DFT results

According to GGA-PBE, the ordered Sn0.5Ge0.5O2 (100) surface in Cmmm, orthorhombic (6.5 Å thick) has a calculated smallest direct gap of 1.056 eV.
According to GGA-PBEsol, TiZrMoHfO8 in P2, monoclinic has a volume of 13.0 Å³ per atom.
At the GGA-PBEsol level, neutral V_N (site 1 of 2) in TaHfN2 in Amm2, orthorhombic (calculated in a cell of 36 atoms) shows a density of states within about 0.4 eV of the Fermi level of 0.331 states/eV per atom.
At the HSEsol level, HfTiZr2Si4O16 in C2 shows a calculated band gap of 3.98 eV.
At the HSE06@PBE level, the SnHfO4 (100) surface in Cmmm, orthorhombic (13.4 Å thick) shows an electron affinity of 5.44 eV.
At the MACE-MPA-0+D3(BJ) (machine-learned potential) level, Na2BaMgPNO8 in P3 shows a shear modulus (Hill average) of 39.76 GPa, a Young's modulus (Hill average) of 100.9 GPa, a highest zone-centre vibration of the computed cell of 1065 cm⁻¹, an energy of mixing from Na2BaMgP2O8 and Na2BaMgN2O8 in the P-3 structure of 9.677 meV/atom, a Poisson's ratio (Hill average) of 0.269 and a longitudinal speed of sound in a polycrystal of 5.806 km/s.
At the SevenNet-0 (machine-learned potential) level, neutral V_Sr in AlGaSr in P-6m2, hexagonal (24-atom simulation cell, with respect to the elemental phases) shows a defect formation energy of 2.33 eV.
According to HSE, GaLuO3 in P6_3/mmc, hexagonal has a calculated band gap of 4.44 eV.
At the GGA-PBE level, Au_Zn in ZnPdSrSi2 in I-4m2, tetragonal (1 in every 5 substituted) shows a substitution energy of -0.38 eV.
According to r²SCAN+rVV10, a sheet of GaS in P-6m2 (2 layers) has a hole mass (harmonic mean over directions) of 4.015 m_e.
According to MACE-MPA-0+D3(BJ) (machine-learned potential), the anatase hafnium(IV) oxide (110) surface (5.7 Å thick) has a surface energy of 1.70 J/m².
According to LDA, the (001) surface of alpha-cristobalite SiO2 in P41212 (6.8 Å film) has an electron affinity of 4.55 eV. Measurements on SiO2 (phase not stated) find an electron affinity of 0.9 eV.
According to r²SCAN, the Al2CuRu (110) surface in Cmme, orthorhombic (8.6 Å thick) has a work function of 4.72 eV.
According to r²SCAN, a neutral Sr vacancy in SrAg2 in Imma (24-atom cell) has a density of states within about 0.4 eV of the Fermi level of 0.336 states/eV per atom.
At the GGA-PBE level, neutral V_O (next to 2 Ir) in IrWO6 in P4/mmm, tetragonal (32-atom simulation cell, with respect to the elemental phases) shows a defect formation energy of 2.37 eV.
At the LDA level, a (111) thin film of elemental tantalum (thickness of about 10 Å, with substitution of the outermost Ta by Au) shows a density of states within about 0.2 eV of the Fermi level of 1.167 states/eV per atom.